Simulation summary

Task: estimate the PBEsol result for Hf-substituted wurtzite Al0.75Sc0.25N (cation-site fraction 6.25%) with compensating cation vacancies (cation-site fraction 2.08%) ((0001) thin film under -2% biaxial strain, one quasirandom Al32Sc12Hf3N48 supercell, monodomain state) (remark: not checked against measurements).
Answer: stiffness coefficient C11 302 GPa, stiffness coefficient C12 164 GPa, stiffness coefficient C13 129 GPa, stiffness coefficient C33 221 GPa and stiffness coefficient C44 86 GPa

Task: estimate the HSE06 result for the polar Pca2₁ phase of ZrO2 with 6.25 cat.% Si (fully relaxed, one Zr30Si2O64 special quasirandom structure (SQS), single-domain, x_1 along the long axis and x_3 along P, with P referenced to fluorite) (remark: not checked against measurements; the polar phase is strongly distorted).
Answer: stiffness coefficient C11 251 GPa, stiffness coefficient C22 361 GPa, stiffness coefficient C33 367 GPa, stiffness coefficient C23 119 GPa, stiffness coefficient C13 64 GPa and stiffness coefficient C12 94 GPa

Q: What does PBEsol give for wurtzite GaN with La on 16.7% of the cation sites ((0001) film at 0% biaxial strain, one quasi-random Ga40La8N48 cell, single domain) (remark: not checked against measurements)?
A: The stiffness coefficient C11 is 248 GPa, the stiffness coefficient C12 is 121 GPa, the stiffness coefficient C13 is 100 GPa, the stiffness coefficient C33 is 269 GPa and the stiffness coefficient C44 is 62 GPa.

Q: What does PBEsol give for polar orthorhombic (Pca21) HfO2 with Ti on 12.5% of the cation sites ((001) film at 0% biaxial strain, one quasi-random Hf28Ti4O64 cell, single domain, axis 1 the long one and 3 along the polarization as counted from fluorite) (remark: not checked against measurements)?
A: The stiffness coefficient C11 is 320 GPa, the stiffness coefficient C22 is 382 GPa, the stiffness coefficient C33 is 372 GPa, the stiffness coefficient C23 is 116 GPa, the stiffness coefficient C13 is 82 GPa and the stiffness coefficient C12 is 118 GPa.

Task: estimate the HSE06 result for wurtzite GaN with 25% Er on the cation sublattice (fully relaxed, single Ga36Er12N48 SQS, single domain) (remark: not checked against measurements).
Answer: stiffness coefficient C11 271 GPa, stiffness coefficient C12 129 GPa, stiffness coefficient C13 114 GPa, stiffness coefficient C33 253 GPa and stiffness coefficient C44 75 GPa

Task: estimate the HSE06 result for the polar Pca2₁ phase of Hf0.5Zr0.5O2 with 3.12 cat.% Te (fully relaxed, one Zr16Hf15TeO64 special quasirandom structure (SQS), single-domain, x_1 along the long axis and x_3 along P, with P referenced to fluorite) (remark: not checked against measurements).
Answer: stiffness coefficient C11 357 GPa, stiffness coefficient C22 399 GPa, stiffness coefficient C33 393 GPa, stiffness coefficient C23 128 GPa, stiffness coefficient C13 102 GPa and stiffness coefficient C12 138 GPa

Q: What does r²SCAN give for wurtzite Al0.75Sc0.25N with Y on 16.7% of the cation sites ((0001) film at 0% biaxial strain, one quasi-random Al28Sc12Y8N48 cell, single domain) (remark: not checked against measurements)?
A: The stiffness coefficient C11 is 263 GPa, the stiffness coefficient C12 is 141 GPa, the stiffness coefficient C13 is 126 GPa, the stiffness coefficient C33 is 195 GPa and the stiffness coefficient C44 is 90 GPa.

Task: estimate the LDA result for wurtzite Al0.67Sc0.33N with Ca on 2.08% of the cation sites and O on 2.08% of the anion sites (stress-free, one quasi-random Al31Sc16CaN47O cell, single domain) (remark: not checked against measurements).
Answer: stiffness coefficient C11 302 GPa, stiffness coefficient C12 159 GPa, stiffness coefficient C13 141 GPa, stiffness coefficient C33 174 GPa and stiffness coefficient C44 101 GPa

Task: estimate the LDA result for polar orthorhombic Hf0.5Zr0.5O2 (space group 29) with cation-site La at 12.5% and compensating O vacancies on 3.12% of the O sublattice (film orientation (001), biaxial strain +2%, alloy model: one Hf14Zr14La4O62 SQS, domain state: single, tensor axes: 1 = long axis, 3 = P direction from the fluorite reference) (remark: not checked against measurements; the polar phase is strongly distorted).
Answer: stiffness coefficient C11 262 GPa, stiffness coefficient C22 340 GPa, stiffness coefficient C33 346 GPa, stiffness coefficient C23 123 GPa, stiffness coefficient C13 105 GPa and stiffness coefficient C12 94 GPa

Task: estimate the LDA result for O-deficient orthorhombic Pca2_1 ZrO2 with uncompensated vacancies on 1.56% of the O sites (Zr32O63 cell, single-domain (001) film at -2% equibiaxial strain, index 1 for the long axis and 3 for the direction of polarization with respect to fluorite) (remark: not checked against measurements).
Answer: stiffness coefficient C11 452 GPa, stiffness coefficient C22 389 GPa, stiffness coefficient C33 389 GPa, stiffness coefficient C23 147 GPa, stiffness coefficient C13 151 GPa and stiffness coefficient C12 212 GPa

Q: What does LDA give for wz-AlN:Mg,Ta with 25% Mg and 12.5% Ta as percentages of all cation sites ((0001) thin film under -3% biaxial strain, one quasirandom Al30Mg12Ta6N48 supercell, monodomain state) (remark: not checked against measurements)?
A: The stiffness coefficient C11 is 330 GPa, the stiffness coefficient C12 is 161 GPa, the stiffness coefficient C13 is 119 GPa, the stiffness coefficient C33 is 300 GPa and the stiffness coefficient C44 is 71 GPa.

Q: What does r²SCAN give for wz-GaN:Ca,Ge with 25% Ca and 25% Ge as percentages of all cation sites (fully relaxed, single Ga24Ca12Ge12N48 SQS, single domain) (remark: not checked against measurements)?
A: The stiffness coefficient C11 is 230 GPa, the stiffness coefficient C12 is 114 GPa, the stiffness coefficient C13 is 100 GPa, the stiffness coefficient C33 is 238 GPa and the stiffness coefficient C44 is 68 GPa.